PBEsol predicts that FeCo2Pt5Ni2(110) surface (P2/m, monoclinic) (9.2 Å film) has a mean nearest-neighbor separation of 2.511 Å, a geometric slab thickness excluding atomic radii of 8.358 Å and a minimum atomic pair distance r_min of 2.375 Å.
PBEsol gives Sr4Zn (I4/m, tetragonal) an atomic volume of 41.8 Å^3/atom.
PBEsol gives Ti4CP2N (P-3m1, trigonal) a C33 of 383.7 GPa, a C44 of 193.1 GPa, a Poisson's ratio (Hill) of 0.246, a longitudinal sound velocity vl (polycrystalline) of 8.796 km/s, a transverse acoustic velocity vT in polycrystalline form of 5.102 km/s and an elastic Debye temperature θD of 735.5 K.
MACE-MPA-0 (machine-learned potential) gives TaPd(110) surface (P4/nmm, tetragonal) (9.3 Å film) a γ_surf of 1.93 J m-2.
r²SCAN gives Zr2Ge(100) surface (I4/mmm, tetragonal) (5.8 Å film) a D(E) averaged from about 0.2 eV below to about 0.2 eV above EF of 1.103 states/eV per atom.
r²SCAN predicts that LaNiBi (F-43m, cubic) has a lattice parameter along the a axis of 6.706 Å, a mass density of 8.957 g/cm³, a mean nearest-neighbor separation of 2.904 Å and a minimum atomic pair distance r_min of 2.904 Å.
N12-SX gives Na2CdTiO4(100) surface (I-4, tetragonal) (12.7 Å film) a calculated bandgap energy of 3.89 eV.
HISS+SOC gives AuRhO2(10-10) surface (P6_3/mmc, hexagonal) (10.6 Å film) an E_vac − E_CBM of 4.03 eV.
B3LYP gives LaPSe (Pnma, orthorhombic) a calculated widest band gap in the vicinity of the Fermi level of 0.951 eV and a calculated electronic gap between occupied and empty levels of 0.951 eV.
BLYP predicts that a substitutional Rh impurity at the Fe site (Rh_Fe) (site 2 of 2) in FeSi2 (Cmce, orthorhombic) (1 in 8) has a M_tot per cell of 0.999 μ_B and a highest spin moment of any atom of 0.304 μ_B.
MACE-MPA-0 (machine-learned potential) predicts that the (010) surface of Fe2Pt2Pd5 (C2/m) (5.7 Å film) has a γ_surf of 1.76 J m-2.
r²SCAN predicts that a neutral Cu vacancy defect (Vac_Cu) (site 3 of 4) in PtPd2Cu9 (P4/mmm, tetragonal) (48-atom cell, from the pure elements) has a formation energy E_f of 1.28 eV.
r²SCAN gives a neutral Ta vacancy defect (Vac_Ta) in La2TaN3O (Immm, orthorhombic) (35-atom cell) (remark: doubtful) a M_tot per cell of 0.997 μ_B.
PBEsol gives AuSn5Sb4(100) surface (I4/mmm, tetragonal) (6.4 Å film) a calculated bandgap energy of 0.00 eV.
HSE06 gives Ti4MoBi(110) surface (C2/m, monoclinic) (12.9 Å film) a calculated bandgap energy of 0.00 eV.
PBEsol gives Zn3GeTe2F6 (C2, monoclinic) an incompressibility of 41 GPa.
PET-OMAD-S (machine-learned potential) gives the (001) surface of Ti3MoC3 (Cmcm) (4.3 Å film) a γ_surf of 2.08 J m-2.
r²SCAN predicts that Hf2Pd3Ag (P4mm) has an atomic volume of 17.2 Å^3/atom.
PBEsol predicts that a substitutional Sb impurity at the Al site (Sb_Al) (site 1 of 2) in D022 TaAl3 (1 in 27) has an energy of substitution of 2.08 eV.
r²SCAN predicts that Sr2FeAsO6 (I4/m, tetragonal) (remark: not the ground state; doubtful) has a highest spin moment of any atom of 4.025 μ_B.
r²SCAN predicts that Ta2Nb5(110) surface (I4/mmm, tetragonal) (6.9 Å film) has a γ_surf of 2.33 J m-2.
r²SCAN predicts that neutral Sn on the Ge site (Sn_Ge) (site 5 of 9) in Sn3Ge9Si2 (P1, triclinic) (28-atom cell, from the pure elements) has a formation energy E_f of 0.22 eV.
HSE06 predicts that K2CdGeSe4(100) surface (I-42m, tetragonal) (11.9 Å film) has an IP of 6.27 eV.
AM05 gives a neutral Al interstitial in La3CdAlS7 (P63) (24-atom cell, from the pure elements) (remark: doubtful: it includes the strain energy of another functional's geometry) a formation energy E_f of 2.28 eV.